DFT results

C8H6Br4 [P-1]; r²SCAN+rVV10; bulk modulus B 12 GPa
CuAsTe [C2/m, monoclinic]; r2SCAN; plasma frequency ω_p 2.82 eV; root-mean-square Fermi velocity 4.61 ×10⁵ m/s; ρ_0λ product 34.8 ×10⁻¹⁶ Ω m²; minimum plasma energy ħω_p 1.55 eV; ħω_p (max) 4.25 eV; resistivity scaling figure of merit ρλ for the best axis 18.0 ×10⁻¹⁶ Ω m²
Fe4Ni15Pt [P4/mmm]; r2SCAN; per-atom electron population of the occupied Fe(3d) states 6.6; centre of gravity of the occupied Fe 3d states with respect to the Fermi energy -3.76 eV; per-atom electron population of the occupied Ni(3d) states 8.8; centre of gravity of the occupied Ni 3d states with respect to the Fermi energy -2.43 eV; per-atom electron population of the occupied Pt(5d) states 9.1; centre of gravity of the occupied Pt 5d states with respect to the Fermi energy -3.93 eV
CaBiO3 [R3, rhombohedral]; r2SCAN; electron effective mass 0.70 m₀
C4H5NO2S2 [P212121, orthorhombic]; r²SCAN+rVV10; VB1–VB2 splitting 0.11 eV
K3Tl2InI6 [C2/m, monoclinic]; r²SCAN+rVV10; electric field gradient V_zz at Tl -0.22 ×10²¹ V/m²; η of the EFG at Tl 0.16; electric field gradient V_zz at In -0.075 ×10²¹ V/m²; η of the EFG at In 0.44; magnitude of the In quadrupole coupling constant 1.39 MHz; highest pure quadrupole resonance frequency of indium 0.229 MHz
NdSI [R-3m, rhombohedral]; r²SCAN+rVV10; V/N 33.7 Å³ per atom
Nd2ScRhO6 [P21/c]; r2SCAN; hole mass along the b-axis 3.7 m₀; m_h* (6° from c*) 3.9 m₀; m_h at 6° to [100] 4.3 m₀